| crystal | case | method | remark | quadrupole coupling C_Q of ⁶⁷Zn [MHz] | field-gradient asymmetry η |
|---|---|---|---|---|---|
| InGaZnO4 (amorphous, low density, 4.75 g/cm³) | Zn atom (neighbours O at 1.86, 1.87 and 1.94 Å; nearest metal Zn at 3.07 Å; 2.03 Å from the defect) at an O vacancy (charge +2; the missing O was bonded to 1 In and 3 Zn; nearest metals In at 2.0 Å, Zn at 2.0 Å, Zn at 2.3 Å, Zn at 3.1 Å and Zn at 3.2 Å) | r²SCAN | such values missed their lab check; a learned potential made the glass | 57.1 | 0.31 |